## zinc-blende GaAs (F-43m), Be on Ga's site next to S on As's site, charge 0, C3v symmetry
PBEsol at r2SCAN's lattice results
bond length Be-S (at the defect, 64-site cell, one k-point): 2.251 Å